First-principles data

compound	case	method	Ge-S Wiberg bond order (bond to the leaving group)	central Ge atomic charge (IAO) [e]	IAO charge on the leaving S [e]
third transition state in the aqueous cleavage of the Ge-S bond of Ge(OH)3-SGeH3 (a cluster model of sulfur-passivated germanium) by H2O2 (keeping its O-O bond)	3 further explicit waters, etchant at 1 mol/L, associative path; at this point: Ge-S breaks	ωB97M-V/SMD//B3LYP-D4	0.24	1.70	-0.29